Simulation summary

Within LAK on r2SCAN geometries, an H atom (of a hydroxyl; nearest O at 0.976 and 2.23 Å; its O has Zn at 2.05 Å (which has 4 O), Ga at 2.06 Å (5 O), In at 2.59 Å (6 O)) at interstitial H (charge +1; as a hydroxyl; nearest metals Ga at 2.4 Å, Zn at 2.5 Å, Zn at 2.6 Å, In at 2.9 Å and Zn at 2.9 Å) in amorphous InGaZnO$_4$ generated with a cooling rate of 270 K/ps (remark: such values missed their lab check, which had only other elements; a learned potential made the glass; includes a lasting rearrangement of the glass) is found to have an electric quadrupole coupling constant C_Q of the ²H nucleus of 0.265 MHz and an EFG asymmetry parameter η of 0.02.
Within r2SCAN, an H atom (neighbours In at 2.00 Å (which has 5 O), In at 2.13 Å (5 O), In at 2.16 Å (4 O); nearest O at 2.63 and 2.76 Å) at an O vacancy holding two H (charge 0; as two H on metals; the missing O was bonded to 4 In; nearest metals In at 2.1 Å, In at 2.2 Å, In at 2.3 Å, In at 2.3 Å and In at 3.4 Å) in amorphous In-Ga-Zn oxide (In:Ga:Zn = 10:1:1) (remark: such values missed their lab check, which had only other elements; a learned potential made the glass; the sign means little, as η is near 1) is found to have an electric quadrupole coupling constant C_Q of the ²H nucleus of 0.027 MHz and an EFG asymmetry parameter η of 1.